Q: What does Boltzmann equation in PET-MAD, on a structure that the potential relaxed and DFT didn't, with Al's mass set to 114.8 give for AgZn2AlTe4 (#31) (temperature: 300, mass of: Al, mass: 114.8)?
A: The proportion of lattice thermal conductivity due to intermode tunnelling at 300 K (Boltzmann transport, ML interatomic potential, modified mass for one element) is 2 %, the MLP-BTE ratio of four-phonon to total scattering for heat-conducting modes at T = 300 K, with the mass of one atomic species altered is 19 % and the κ-weighted median phonon MFP at 300 K with mass substitution on one element (Boltzmann transport, ML force field) is 189.3 nm.